C49 HfSi2 (Cmcm) by DFT (PBEsol) (remark: without LO-TO splitting) → maximum zone-center phonon frequency (no LO-TO splitting) 446 cm⁻¹
V6CrMo3 (Amm2) by DFT (PBEsol) → calculated VBM–CBM gap 0.00 eV
NiVF6 (R-3) by DFT (PBEsol) (remark: not the ground state) → magnetic moment 0.37 μ_B/atom
Zr3TeSe2 (R32) by DFT (r2SCAN) → crystal density 7.175 g/cc, nearest-neighbor distance averaged over all atoms 2.789 Å, lattice constant a 6.346 Å, cell parameter along the c axis 11.13 Å, mean separation ⟨d⟩ between tellurium and its 6 closest neighbors 2.845 Å, mean separation ⟨d⟩ between selenium and its 6 closest neighbors 2.800 Å
Ti3WPd2 (Cmmm) by PET-MAD-S 1.6 (machine-learned potential) → min. optical phonon freq. at Γ (imag. as negative) 101.7 cm⁻¹
Pb3ZnS3Se (P3m1) by M06-SX → calculated minimum vertical band gap 2.193 eV
YScAgIn (F-43m) by TPSS → V/N 23.1 Å^3/atom
Pt7Zn (Fm-3m) by GFN1-xTB (tight binding) → vL (polycrystal) 3.318 km s⁻¹, transverse wave speed cT in a polycrystalline solid 0.946 km s⁻¹, Debye temperature from elastic constants 126.0 K
Cu2MnGeSe3Te (Cm) by DFT (r2SCAN) → V/N 23.6 Å^3/atom
ScPtPdZn (I-4m2) by DFT (r2SCAN) → electronic density of states near the Fermi level (within about 0.2 eV) 0.344 states/eV per atom, average band velocity magnitude at EF 6.255 10⁵ m/s, free-carrier plasma energy averaged over all directions 5.090 eV, in-plane Drude plasma frequency 3.437 eV, Drude plasma energy ħω_p along the c axis 7.355 eV, orientation-averaged ρλ product 13.67 10⁻¹⁶ Ω m²
SrBaO2 (I41/amd) by hybrid DFT (HSE06) → calculated minimum vertical band gap 3.824 eV
SiGe (P3m1), pressure: 3 GPa by DFT (PBEsol) → min. optical phonon freq. at Γ (imag. as negative) 55.82 cm⁻¹
Ti3Sn (Pm-3n) by DFT (r2SCAN) → lattice constant a 5.233 Å, crystal density 6.079 g/cc, nearest-neighbor distance averaged over all atoms 2.694 Å; vs lab value: Ti3Sn (P63/mmc): density 6 g/cm³
RbLiSnCl6 (P312), at 3 GPa by hybrid DFT (HSE06) → calculated VBM–CBM gap 4.43 eV
LaRu2Al2 (I4/mmm) by hybrid DFT (HSE06) → electronic density of states near the Fermi level (within about 0.2 eV) 0.331 states/eV per atom
Au2SiSe3 (Cmc21) by DFT (PBEsol) → enthalpy of formation -0.14 eV per atom